DFT results

Task: estimate the hybrid DFT (HSE06) result for monoclinic LiO4RbZn3 in Cm, #8.
Answer: average distance from the Zn site to its first coordination shell 2.074 Å

Q: What does DFT (r2SCAN) give for Zn3PI3 in Pm?
A: The average distance from the Zn site to its first coordination shell is 2.306 Å.